Simulation summary

formula & space group & case & experiment & method & remark & result \\
\hline
B1 zirconium monocarbide & - & - & - & PBEsol & - & density of states within about 0.2 eV of the Fermi level 0.152 states/eV per atom; mean Fermi velocity 5.629 10⁵ m/s \\
Li$_2$InPTe & P4/mmm & - & - & r²SCAN & - & formation energy -0.59 eV/atom \\
Ga$_8$P$_5$As$_2$Sb & R3m & - & - & PBE+D3(BJ) & doubtful: it includes the strain energy of another functional's geometry & formation energy -0.30 eV/atom \\
LiBSe2 & Cm & at 5 GPa & - & PBEsol & - & volume 16.6 Å³/atom \\
AgPtCrF$_6$ & P31c & - & - & PBE+U & - & magnetic moment 0.00 μB/atom \\
ScSbSe$_3$ & - & isolated sheet & - & AM05 & doubtful: it includes the strain energy of another functional's geometry & formation energy -1.00 eV/atom \\
ZrGeO4 & P-4m2 & at 6 GPa & - & PBE & doubtful & hole mass (harmonic mean over directions) 1.494 m_e \\
PtTe2 & P-3m1 & -1% biaxial strain in the (10-10) plane & - & r2SCAN+rVV10 & - & density of states within about 0.2 eV of the Fermi level 0.402 states/eV per atom \\
Ge$_3$Si & R3m & - & - & HSEsol & doubtful: the step to a band edge, which was taken from another method's bands, may not hold here & calculated smallest direct gap 0.997 eV \\
Al$_4$PAs$_3$ & P$\bar{4}$m2 & - & - & PBE+D3(BJ) & - & transverse speed of sound in a polycrystal 3.561 km/s; elastic Debye temperature 419.6 K \\
Au$_3$In$_2$Sn & C2/m & - & - & WC & doubtful: it relaxed to a cell whose proportions differ from the given one's by over 8% & density of states within about 0.2 eV of the Fermi level 0.329 states/eV per atom \\
B1 lanthanum monotelluride & - & - & a = 6.42 Å (NaCl structure, X-ray powder diffraction), density = 6.68 g/cm³ (cubic, theoretical density) & PBEsol & - & lattice constant a 6.390 Å; density 6.784 g/cm³; mean distance to the nearest neighbour 3.195 Å \\
Nb$_2$MnCoSb$_2$ & R3m & - & - & LDA & doubtful: the gap is so narrow that the bands may be inverted & hole mass (harmonic mean over directions) 0.613 m_e \\
Pd$_3$NiSi$_8$ & Cmmm & on the lattice of Co3NiSi8 & - & PW91 & - & density of states within about 0.4 eV of the Fermi level 0.276 states/eV per atom \\
LiSbS$_2$ & P$\bar{3}$m1 & - & - & PBEsol & - & bulk modulus 48 GPa \\
InAl5N6 & P3m1 & - & - & LDA & - & electron effective mass 0.40 m_e \\
Sn$_2$AsF & Pmn2$_1$ & at 1.5 GPa & - & rev-vdW-DF2 & - & longest distance from As to its first shell of neighbours 2.772 Å; change in volume -5.071 % \\
CuZn$_2$O$_3$ & P3m1 & - & - & r²SCAN & - & volume 11.7 Å³/atom \\
YScGa$_2$N$_4$ & R3m & - & - & optB88-vdW & - & calculated smallest direct gap 1.092 eV \\
TiP & Fm-3m & started as rocksalt & - & MACE-MPA-0 (machine-learned potential) & - & volume 15.0 Å³/atom \\
WNbO$_4$ & Cmmm & - & - & PBEsol & - & lowest optical phonon at the zone centre (negative if imaginary) 144.9 cm⁻¹ \\
YScFe$_4$ & F$\bar{4}$3m & - & - & SevenNet-0 (machine-learned potential) & - & formation energy -0.22 eV/atom \\
magnesium cobaltite (MgCo$_2$O$_4$) & Pmmn & - & - & MACE-MPA-0 (machine-learned potential) & - & bulk modulus 154 GPa \\
Co$_3$NiCu & R3m & - & - & SevenNet-0 (machine-learned potential) & - & lowest optical phonon at the zone centre (negative if imaginary) 63.94 cm⁻¹ \\